First-principles data

CaLaAuCu in P3m1, no. 156 by DFT-LDA => theoretical Eg 0.00 eV
GaAl3N2As2 in P3m1, no. 156 by sX-LDA => theoretical Eg 0.00 eV